Task: estimate the ωB97X-D3(BJ) result for the transition state of the gas-phase protolysis TaCp(CO)4 + HCl → TaCl(CO)4 + CpH (singlet path).
Answer: Ta-C distance (breaking bond) 2.37 Å, Ta-C Mayer bond order (breaking bond) 1.73, H-Cl distance (breaking bond) 1.91 Å, H-Cl Mayer bond order (breaking bond) 0.28, Ta-Cl distance (forming bond) 3.39 Å and Ta-Cl Mayer bond order (forming bond) 0.26